Simulation summary

* AsGdNaRu3Si2 (P4/nmm): DFT-r2SCAN crystal density 7.24 g/cm^3, E_compound − E_competing phases 28 meV atom⁻¹, cohesive energy of the solid 5.30 eV per atom, DOS(EF) 0.39 per eV per atom
* Os3Ir (P63/mmc), (30-31) surface: DFT-r2SCAN surface formation energy 3.5 J/m²